Simulation summary

Within PET-OMat-S (machine-learned potential), Mn2IrNi3Ga2 (P-4m2) (remark: without LO-TO splitting) is found to have a highest optical phonon frequency at Γ of 260 1/cm.
PtCoPb2O6 (R-3) was studied in PET-OMat-S (machine-learned potential) (remark: without LO-TO splitting), where its highest optical phonon frequency at Γ equals 585 1/cm.
MgAu2SiSe4 (I-42m) was studied in PET-OMat-S (machine-learned potential) (remark: without LO-TO splitting), where its highest optical phonon frequency at Γ equals 373 1/cm.
CrInF6 (R-3) was studied in DFT-PBEsol (remark: without LO-TO splitting), where its highest optical phonon frequency at Γ equals 602 1/cm.
Within BEEF-vdW, In2PbC (P63/mmc) (remark: without LO-TO splitting) is found to have a highest optical phonon frequency at Γ of 306 1/cm.
Within PET-OMat-S (machine-learned potential), SrCaFe2O4 (I4/mmm) (remark: without LO-TO splitting) is found to have a highest optical phonon frequency at Γ of 545 1/cm.
Li2PbSi (F-43m) was studied in vdW-DF-cx (remark: without LO-TO splitting), where its highest optical phonon frequency at Γ equals 274 1/cm.
Within PET-OMat-S+D3(BJ) (machine-learned potential), C7H12Cl6N6O6 (C2) (at 1 GPa) (remark: without LO-TO splitting) is found to have a highest optical phonon frequency at Γ of 3673 1/cm.
In3Al3P2Sb3As (P1) was studied in MACE-MPA-0 (machine-learned potential) (remark: without LO-TO splitting), where its highest optical phonon frequency at Γ equals 360 1/cm.
In6GaP7 (R3) was studied in DFT-PBEsol (remark: without LO-TO splitting), where its highest optical phonon frequency at Γ equals 347 1/cm.
Mg3Lu4Al (P4/mmm) was studied in SevenNet-0 (machine-learned potential) (remark: without LO-TO splitting), where its highest optical phonon frequency at Γ equals 185 1/cm.
Within PET-MAD-S 1.6 (machine-learned potential), Na2HgSiSe3Te (Cm) (remark: without LO-TO splitting) is found to have a highest optical phonon frequency at Γ of 436 1/cm.
Within DFT-PBEsol, Ti2RuNi2Si5 (P4/mmm) (remark: without LO-TO splitting) is found to have a highest optical phonon frequency at Γ of 431 1/cm.
CaTiH6 (R-3) was studied in DFT (LDA) (remark: without LO-TO splitting), where its highest optical phonon frequency at Γ equals 1634 1/cm.
SrPt2AlGe (P4/nmm) was studied in DFT-PBEsol (remark: without LO-TO splitting), where its highest optical phonon frequency at Γ equals 294 1/cm.
Within MACE-MPA-0 (machine-learned potential), Gd2HfN2S2 (I4/mmm) (remark: without LO-TO splitting) is found to have a highest optical phonon frequency at Γ of 675 1/cm.
AuPd2SnBi (P3m1) was studied in MACE-MPA-0 (machine-learned potential) (remark: without LO-TO splitting), where its highest optical phonon frequency at Γ equals 160 1/cm.
Pt4In3Ga (I4/mmm) was studied in DFT (r2SCAN) (remark: without LO-TO splitting), where its highest optical phonon frequency at Γ equals 183 1/cm.
Ta4Hf5 (P-3m1) was studied in SevenNet-0 (machine-learned potential) (remark: without LO-TO splitting), where its highest optical phonon frequency at Γ equals 110 1/cm.
RuCo3Ni (R3m) was studied in PET-OMat-S (machine-learned potential) (remark: without LO-TO splitting), where its highest optical phonon frequency at Γ equals 263 1/cm.
Within DFT-PBEsol, Cu2NiSn (P4/nmm) (remark: without LO-TO splitting) is found to have a highest optical phonon frequency at Γ of 233 1/cm.
Within PET-OMAD-S (machine-learned potential), ScHf2TaC4 (P2/m) (remark: without LO-TO splitting) is found to have a highest optical phonon frequency at Γ of 691 1/cm.
Within PET-OMat-S (machine-learned potential), Mn2Fe2Al7 (C2/m) (remark: without LO-TO splitting) is found to have a highest optical phonon frequency at Γ of 449 1/cm.
Within DFT-PBEsol, B6As (R-3m) (+0.75% shear strain between [0001] and [11-20]) (remark: without LO-TO splitting) is found to have a highest optical phonon frequency at Γ of 1023 1/cm.